Si on Hf's site next to Si on Hf's site in monoclinic HfO2 (P21/c) (charge +1, spin 1/2, about C1 symmetry, nucleus: O with 3 Hf at 2.06 to 2.18 Å, 2.56 Å from the atom with the most spin) was studied in DD-PBE0 on HSE06 geometries, where its ¹⁷O Fermi contact term equals -5.07 MHz, its A_dip(¹⁷O) (A∥ = A_iso + 2A_dip) equals -2.40 MHz, its ¹⁷O quadrupole coupling constant equals -1.02 MHz and its spin density integrated over the atom's Voronoi cell equals 0.012 electrons. A Ru substitutional on Al (Ru_{Al}) in alpha-alumina (#167) (charge 0, spin 1/2, about C3 symmetry, nucleus: O with 3 Al at 1.85 to 2.02 Å and 1 Ru at 2.03 Å, 2.03 Å from the atom with the most spin, mean of 3 alike) was studied in HSE06, where its ¹⁷O Fermi contact term equals -0.77 MHz, its A_dip(¹⁷O) (A∥ = A_iso + 2A_dip) equals -4.00 MHz, its ¹⁷O quadrupole coupling constant equals 2.96 MHz, its η equals 0.63, its spin density integrated over the atom's Voronoi cell equals 0.020 electrons and its spin-up minus spin-down p occupation in the atom's PAW sphere equals 0.010 electrons.